Simulation summary

Mg2ZrSnO6 (space group R3); HSE06; computed bandgap 5.8 eV
MgNb3Se6 (space group P6322); HSE06; computed bandgap 0.0 eV
Sr2Ti2O5 (space group P4/mmm); HSE06; computed bandgap 0.0 eV
SbP3O9 (space group C2221); HSE06; computed bandgap 6.0 eV